## pristine cubic TaN(100), distorted, reaction Ru(C6H6)(chd) → C12H13Ru* + H* (by C-H scission, on the surface's metal atoms; Ru(C6H6)(chd) = (benzene)(1,3-cyclohexadiene)ruthenium), 1.54 nm² slab cell, gas phase at 10 Pa
transition-state theory on optB88-vdW//r²SCAN+rVV10 results
remark: r2SCAN+rVV10 missed its lab check on sticking probabilities; a higher saddle may lie on the way; a lower path may exist; a structure isn't fully relaxed; assumes that the H is carried off; crowded by its periodic images; its electronic state is in doubt; the adsorbed molecule has a nearly broken bond; the ideal slab's distortion is peculiar to this cell
log10 of net reaction events per site per second at 150 °C, disregarding competing reactions: -1.8
log10 of net reaction events per site per second at 250 °C, disregarding competing reactions: 1.4
log10 of net reaction events per site per second at 350 °C, disregarding competing reactions: 3.5
log10 of net reaction events per site per second at 450 °C, disregarding competing reactions: 4.1

## OH-terminated amorphous Al$_{2}$O$_{3}$ (7.2 OH nm⁻²), reaction O-[C3H9Si]* + WOCl4 → O-WOCl3* + [C3H9Si]Cl at a full inhibitor layer of (dimethylamino)trimethylsilane (bound by SiMe3(NMe2) + H* → SiC3H9* + C2H7N; 2.7 per nm²), less one molecule per cell,, 1.11 nm² slab cell, gas phase at 10 Pa
transition-state theory on r²SCAN+rVV10 results
remark: not checked against measurements; one patch of a glass that a learned potential made; the slab has a lower form; with estimated vibrations
log10(A / s⁻¹) for the reaction from the adsorbed state at 400 °C: 13.2
log10 of the surface reaction rate constant relative to the adsorbed state, k in s⁻¹, T = 400 °C: 2.3

## bare ruthenium(0001), reaction CoCp(CO)2 → C7H4CoO2* + H* (by C-H scission; CoCp(CO)2 = dicarbonyl(cyclopentadienyl)cobalt) at a full inhibitor layer of acetic acid (bound by AcOH → C2H3O2* + ½ H2; 7.6 per nm²), slab cell with a surface area of 1.57 nm²
rev-vdW-DF2//r²SCAN+rVV10 results
remark: not checked against measurements; a structure isn't fully relaxed; a surface atom is drawn up, over an unknown barrier; from a constrained structure, not a true saddle; the inhibitors move aside, over an unknown barrier
transition-state energy referenced to the reactants at infinite separation: 6.06 eV
activation barrier from the adsorbed state: 6.43 eV
change in transition-state energy due to the inhibitor (inhibited − uninhibited, most favorable site on each): 8.78 eV

## Cu2O(100) with 5.6 bridging OH per nm² (a model of copper's native oxide), reaction O-H* + HfCl4 → O-HfCl3* + HCl at a full inhibitor layer of bis(dimethylamino)dimethylsilane (bound by SiMe2(NMe2)2 + H* → SiC4H12N* + C2H7N; 1.4 per nm²), less one molecule per cell,, 1.43 nm² cell
HSE06-D3(BJ)//r²SCAN+rVV10 results
remark: not checked against measurements
overall reaction energy, separated reactants to separated products: -1.15 eV

## bare molybdenum(110), reaction MoO2Cl2 → MoO2Cl2* (between the inhibitors) at a full inhibitor layer of hexanethiol (bound by HexSH → C6H13S* + ½ H2; 5.9 per nm²), less one molecule per cell,, slab cell with a surface area of 1.54 nm²
optB88-vdW//r²SCAN+rVV10 results
remark: not checked against measurements; the adsorbed precursor is ionized, so this holds only at about one per cell; the inhibitors move aside, over an unknown barrier; the reference layer relaxed to a lower form; the top may be a constrained point on the way into the layer
activation barrier from the adsorbed state: 0.63 eV

## clean TiN(100), reaction C5H9O2* → C4H9* + CO2 at a full inhibitor layer of pivalic acid (bound by tBuCOOH → C5H9O2* + ½ H2; 3.9 per nm²), slab cell with a surface area of 1.78 nm²
RPBE//r²SCAN+rVV10 results
remark: r2SCAN+rVV10 missed its lab check on layers' densities and losses
reaction energy to the separated products: 1.15 eV

## OH-terminated amorphous HfO$_{2}$ (6.7 OH nm⁻²), reaction O-H* + ZnEt2 → O-ZnEt* + C2H6 (ZnEt2 = diethylzinc) at a full inhibitor layer of butanethiol (bound by BuSH + OH* → C4H9S* + H2O; 3.3 per nm²), 1.19 nm² slab cell, gas phase at 10 Pa
transition-state theory on optB88-vdW//r²SCAN+rVV10 results
remark: not checked against measurements; one patch of a glass that a learned potential made; with estimated vibrations
log10 of net reaction events per site per second at 150 °C, disregarding competing reactions: 1.9
log10 of net reaction events per site per second at 250 °C, disregarding competing reactions: 1.3
log10 of net reaction events per site per second at 350 °C, disregarding competing reactions: 0.9

## amorphous SiO2 with 4.1 OH per nm², reaction Ru(tmm)(CO)3 → Ru(tmm)(CO)2* + CO (Ru(tmm)(CO)3 = tricarbonyl(trimethylenemethane)ruthenium) at a full inhibitor layer of octylphosphonic acid (bound by OctPO3H2 + OH* → PC8H18O3* + H2O; 4.1 per nm²), less one molecule per cell,, 1.45 nm² cell, gas at 10 Pa
transition-state theory on optB88-vdW//r²SCAN+rVV10 results
remark: not checked against measurements; a higher saddle may lie on the way; from a constrained structure, not a true saddle; one patch of a glass that a learned potential made; the reference layer relaxed to a lower form; the separated products may be too high; the slab has a lower form; with estimated vibrations
log10 of net reaction events per site per second at 150 °C, disregarding competing reactions: -22.4
log10 of net reaction events per site per second at 250 °C, disregarding competing reactions: -18.5
log10 of net reaction events per site per second at 350 °C, disregarding competing reactions: -15.8

## bare cobalt(0001), reaction C5H14NSi* + H2O → SiMe3(NMe2) + OH* at a full inhibitor layer of (dimethylamino)trimethylsilane (bound by SiMe3(NMe2) → SiC5H14N* + ½ H2; 2.0 per nm²), slab cell with a surface area of 1.47 nm²
r²SCAN+rVV10 results
remark: this method missed its lab check on layers' densities and losses
activation barrier from the adsorbed state: 0.87 eV
transition-state energy referenced to the reactants at infinite separation: 0.39 eV
largest barrier from any local minimum along the path: 1.01 eV
reaction energy from the separated reactants to the adsorbed products: -1.00 eV
overall reaction energy, separated reactants to separated products: -0.16 eV
gaseous product desorption energy: 0.84 eV

## a-Si$_{3}$N$_{4}$ (F: 4.3 nm⁻², NH: 4.3 nm⁻²), reaction N-H* + RuCp2 → N-Ru(C5H5)* + CpH (RuCp2 = bis(cyclopentadienyl)ruthenium), slab cell with a surface area of 1.16 nm²
r²SCAN+rVV10 results
remark: one patch of a glass that a learned potential made; the slab has a lower form
ZPE correction to the transition-state energy, relative to the separated reactants: -0.13 eV

## bare W(110), reaction [C4H9S]* + Mo(MeCp)(CO)2(NO) → MeCp* + [C4H9S]Mo(CO)2(NO) (Mo(MeCp)(CO)2(NO) = dicarbonyl(methylcyclopentadienyl)(nitrosyl)molybdenum) at a full inhibitor layer of butanethiol (bound by BuSH → C4H9S* + ½ H2; 6.1 per nm²), 1.48 nm² cell, gas at 10 Pa
transition-state theory on r²SCAN+rVV10 results
remark: not checked against measurements; a structure isn't fully relaxed; an inhibitor lifts off the surface, over an unknown barrier; from a constrained structure, not a true saddle; includes a rearrangement of the surface; other bonds change too; the top may be a constrained point on the way into the layer; with estimated vibrations
log10(A / s⁻¹) for the reaction from the adsorbed state at 250 °C: 8.9
log10 of the surface reaction rate constant relative to the adsorbed state, k in s⁻¹, T = 250 °C: -36.3

## amorphous WO3 with 4.1 OH per nm² (a model of tungsten's native oxide), MoCl5 adsorbed on a full inhibitor layer of trimethoxy(propyl)silane (bound by Si(nPr)(OMe)3 + H* → SiC5H13O2* + CH4O; 2.0 per nm²), 1.46 nm² cell, gas at 10 Pa
transition-state theory on rev-vdW-DF2//r²SCAN+rVV10 results
remark: not checked against measurements; one patch of a glass that a learned potential made; with estimated vibrations
log10 θ$_{mol}$,eq (fractional, non-reactive) at 400 °C: -9.8

## wz-CoO(0001) with 5.7 bridging OH nm⁻², as a model of the native oxide on cobalt, reaction [C2H5O]* + Hf(NMe2)4 → NMe2* + [C2H5O]Hf(NMe2)3 (Hf(NMe2)4 = tetrakis(dimethylamido)hafnium) at a full inhibitor layer of ethanol (bound by EtOH + OH* → C2H5O* + H2O; 5.7 per nm²), 1.40 nm² slab cell, gas phase at 10 Pa
transition-state theory on rev-vdW-DF2//r²SCAN+rVV10 results
remark: not checked against measurements; an unconfirmed saddle; other bonds change too; this method nearly closes the oxide's gap; with estimated vibrations
log10 of net reaction events per site per second at 150 °C, disregarding competing reactions: -26.0
log10 of net reaction events per site per second at 250 °C, disregarding competing reactions: -22.0
log10 of net reaction events per site per second at 350 °C, disregarding competing reactions: -19.3

## OH-terminated amorphous Ta$_{2}$O$_{5}$ (4.7 OH nm⁻²), MoO2Cl2 adsorbed on a full inhibitor layer of acetylacetone (enol) (bound by Hacac + OH* → C5H7O2* + H2O; 3.1 per nm²), slab cell with a surface area of 1.27 nm²
r²SCAN+rVV10 results
remark: not checked against measurements; one patch of a glass that a learned potential made; the adsorbed precursor has a lower state, perhaps behind a barrier; the slab has a lower form
adsorption energy of the intact molecule, negative when bound: -1.02 eV

## model native oxide of Mo: a-MoO$_{3}$, 4.1 OH nm⁻², reaction Ru(EtCp)2 → C14H17Ru* + H* (by C-H scission, and then H2O leaves to the gas; Ru(EtCp)2 = bis(ethylcyclopentadienyl)ruthenium) at a full inhibitor layer of (dimethylamino)trimethylsilane (bound by SiMe3(NMe2) + H* → SiC3H9* + C2H7N; 2.7 per nm²), 1.46 nm² slab cell, gas phase at 10 Pa
transition-state theory on HSE06-D3(BJ)//r²SCAN+rVV10 results
remark: not checked against measurements; from a constrained structure, not a true saddle; one patch of a glass that a learned potential made; with estimated vibrations
log10 of net reaction events per site per second at 150 °C, disregarding competing reactions: -12.3
log10 of net reaction events per site per second at 250 °C, disregarding competing reactions: -10.1
log10 of net reaction events per site per second at 350 °C, disregarding competing reactions: -8.6

## Si(100)-(2×1):Cl with one Cl per dimer atom, reaction Ru(tmm)(CO)3 → Ru(tmm)(CO)2* + CO (Ru(tmm)(CO)3 = tricarbonyl(trimethylenemethane)ruthenium), slab cell with a surface area of 1.18 nm²
optB88-vdW//r²SCAN+rVV10 results
remark: not checked against measurements
reaction energy from the separated reactants to the adsorbed products: 0.92 eV
overall reaction energy, separated reactants to separated products: 1.12 eV
gaseous product desorption energy: 0.20 eV